{"compound": "high-temperature clinoenstatite (MgSiO3)", "space_group": "C2/c", "method": "LDA", "smallest separation between any magnesium atom and another atom [Å]": 1.984}